compound & symmetry & system & functional & strain along the (0001) plane normal [%] \\
\hline
trigonal In$_2$Ga$_3$AlAs$_6$ & P3m1 & -0.5% biaxial strain parallel to (0001) & DFT (PBEsol) & 0.248 \\
MgZn3O4 & P3m1 & -2.4% biaxial strain in the (0001) plane & DFT (PBE) & 2.216 \\
trigonal W$_3$NbS$_4$Te$_4$ & P3m1 & -1.2% biaxial strain parallel to (0001) & r²SCAN+D3(BJ) & 0.489 \\
hexagonal MoRu & P$\bar{6}$m2 & -3.6% biaxial strain parallel to (0001) & DFT (PBEsol) & 2.173 \\
trigonal ScGa$_2$AlN$_4$ & P3m1 & +1.2% biaxial strain parallel to (0001) & DFT (PBE) & -0.811 \\
hexagonal NbPI & P$\bar{6}$m2 & +0.5% biaxial strain parallel to (0001) & PBE+D3(BJ) & -0.344 \\
rhombohedral GeBiGaTe$_4$ & R3m & -1% biaxial strain parallel to (0001) & rev-vdW-DF2 & 1.185 \\
trigonal Mg$_2$ZnO$_3$ & P$\bar{3}$m1 & +2% biaxial strain parallel to (0001) & DFT (PBEsol) & -1.554 \\
hexagonal niobium phosphide (NbP) & P$\bar{6}$m2 & +0.5% biaxial strain parallel to (0001) & DFT (PBEsol) & -0.374 \\
trigonal Ru$_3$Ni$_5$Ge$_2$Si$_2$ & P3m1 & -0.8% biaxial strain parallel to (0001) & DFT (PBEsol) & 0.790 \\
Si3C & P3m1 & +0.8% biaxial strain in the (0001) plane & DFT (r2SCAN) & -0.236 \\
trigonal ordered MoSe$_{1.5}$Te$_{0.5}$ & P3m1 & +0.5% biaxial strain parallel to (0001) & PBE+D3(BJ) & -0.213 \\
rhombohedral ordered Sc$_{0.5}$In$_{0.5}$N & R$\bar{3}$m & -1% biaxial strain parallel to (0001) & DFT (PBEsol) & 0.573 \\
trigonal ordered WS$_{0.75}$Se$_{1.25}$ & P3m1 & +1.5% biaxial strain parallel to (0001) & PBE+D3(BJ) & -0.525 \\
ilmenite-type magnesium metastannate & R$\bar{3}$ & -1.5% biaxial strain parallel to (0001) & DFT (PBEsol) & 1.124 \\
trigonal NbSSe & P3m1 & +0.8% biaxial strain parallel to (0001) & PBE+D3(BJ) & -0.307 \\